Simulation summary

Mg2BiAsP2 (P1) | TPSS | electron effective mass m*: 0.17 m_0
ilmenite-type CaSnO3 | r2SCAN+D3(BJ) | mean electronic dielectric constant ε∞: 3.577 | directionally averaged long-wavelength refractive index: 1.891 | birefringence (ne − no): -0.084
CrW2CN2 (C2, #5), at p = 5 GPa | PBEsol+SOC | magnetic moment: 0.2 μ_B/atom
In5N3P2 (R3m, #160) | PET-MAD-S 1.6 (machine-learned potential) | softest optical mode frequency at q = 0 (negative if unstable): 38.32 1/cm